Calculated properties

[DFT-PBEsol] perovskite-phase SrHfO3 with 2 interstitial hydrogen and 1 strontium vacancy for every 8 formula units, most stable configuration found, stress-free, Pm symmetry (remark: not checked against measurements): softest optical mode frequency at Γ (41 atoms per cell, LO-TO splitting not included) = 58 cm-1, ω_max(Γ) (optical modes, 41-atom cell, no LO-TO splitting) = 3577 cm-1
[DFT-PBEsol] calcium-doped TiO2 anatase with interstitial hydrogen (1 Ca in place of Ti and 2 H_int in 8 formula units), lowest in energy of the arrangements tried, cell shape and volume relaxed, space group P1 (remark: not checked against measurements): softest optical mode frequency at Γ (26 atoms per cell, LO-TO splitting not included) = 64 cm-1, ω_max(Γ) (optical modes, 26-atom cell, no LO-TO splitting) = 3377 cm-1
[DFT-PBEsol] anatase TiO2:Y,Cl (2 Y replacing Ti, 2 Cl replacing O, 8-formula-unit cell), most stable of the configurations tested, unstressed P-1 structure (remark: not checked against measurements; functionals give different forms of the anatase cell): softest optical mode frequency at Γ (24 atoms per cell, LO-TO splitting not included) = 57 cm-1, ω_max(Γ) (optical modes, 24-atom cell, no LO-TO splitting) = 788 cm-1
[DFT-PBEsol] rutile TiO2, (101) film strained 25% of the way to the lattice of IrO2, space group P21/c (remark: not checked against measurements; its symmetry isn't settled; a negative frequency is imaginary): softest optical mode frequency at Γ (24 atoms per cell, LO-TO splitting not included) = -14 cm-1, ω_max(Γ) (optical modes, 24-atom cell, no LO-TO splitting) = 798 cm-1